| Formula | Space group | Functional | Formation energy from the elements [eV/atom] |
|---|---|---|---|
| FeGaI6 | Cm | rev-vdW-DF2 | -0.58 |